DFT results

Compound & Space group & Theory & V/N [A^3/atom] \\
\hline
MgOs2O6 & P321 & HSE06 & 10.2 \\